1. silicon-I, substitutional Ag dopant, charge +1, spin 1, about Cs symmetry, nucleus: Ag with 4 Si at 2.47 to 2.54 Å, part of the defect, 2.49 Å from the atom with the most spin: DD-PBE0 on HSE06 geometries (remark: transition-metal guests' couplings missed their lab check; the ground state is unsure; the orbital term is left out, and may be large) b(¹⁰⁷Ag) (A∥ = a + 2b) 7.97 MHz
2. C [Fd-3m], Ag on C's site, charge +2, spin 1/2, about C3v symmetry, nucleus: Ag with 12 C at 1.89 to 2.56 Å, part of the defect, 1.89 Å from the atom with the most spin: r²SCAN on HSE06 geometries (remark: transition-metal guests' couplings missed their lab check; the orbital term is left out, and may be large) b(¹⁰⁷Ag) (A∥ = a + 2b) -35.2 MHz